{"formula": "amorphous InGaZnO4", "case": "O atom (neighbours Zn at 1.87 Å (which has 4 O), Zn at 1.87 Å (3 O), In at 2.05 Å (5 O); 2.54 Å from the defect) at an O vacancy (charge +2; the missing O was bonded to 1 In, 1 Ga and 1 Zn; nearest metals In at 2.1 Å, Zn at 2.2 Å, Ga at 2.4 Å, Zn at 2.9 Å and Zn at 3.0 Å)", "xc": "r2SCAN meta-GGA", "remark": "such values missed their lab check; a learned potential made the glass", "quadrupole coupling C_Q of ¹⁷O [MHz]": 5.20, "field-gradient asymmetry η": 0.26}